{"compound": "orthorhombic ZrMo3B4", "space_group": "Pmm2, #25", "method": "HSE06", "calculated band gap [eV]": 0.00}
{"compound": "orthorhombic Cu2SnGeO6", "space_group": "Pmm2, #25", "method": "PBEsol", "remark": "not the ground state; doubtful: the pseudopotential, basis or grid may have caused an error", "calculated band gap [eV]": 0.55}
{"compound": "monoclinic YScAl2N4", "space_group": "C2/m, #12", "system": "+3% biaxial strain in the (001) plane", "method": "mBJ", "calculated band gap [eV]": 1.70}
{"compound": "tetragonal Fr2KBiH2F4", "space_group": "I4/mmm, #139", "method": "DD-r2SCANH+SOC", "calculated band gap [eV]": 4.30}
{"compound": "cubic CrRu", "space_group": "Pm-3m, #221", "method": "PBEsol+SOC", "calculated band gap [eV]": 0.00}
{"compound": "trigonal In5AlP4As2", "space_group": "P3m1, #156", "system": "+0.8% biaxial strain in the (0001) plane", "method": "mTASK", "calculated band gap [eV]": 1.63}
{"compound": "Co2Pt8ZnCd", "space_group": "I4/mmm", "method": "AM05", "calculated band gap [eV]": 0.00}
{"compound": "Na2CdSnBr6", "space_group": "R3", "method": "evGW0@r2SCAN", "calculated band gap [eV]": 3.90}